According to r2SCAN+rVV10, Ag1 In1 Se4 Si1 (space group I-4) has a hole mass (in the ab plane) of 1.4 m_e and a hole mass (along c) of 0.68 m_e.
According to r2SCAN+rVV10, Na2Tl3InBr6 (space group C2/m) has a hole mass (along c) of 0.33 m_e, a hole mass (along b) of 0.35 m_e and a hole mass (normal to the bc plane) of 37 m_e.
At the r2SCAN meta-GGA level, ZnBeS2 (space group P3m1) shows a hole mass (in the ab plane) of 0.85 m_e and a hole mass (along c) of 1.9 m_e.
According to r2SCAN+rVV10, CsLiPbBr4 (space group P21/m) has a hole mass (along b) of 1.3 m_e, a hole mass (at 5° from the normal to the bc plane) of 2.4 m_e and a hole mass (at 5° from c) of 7.2 m_e.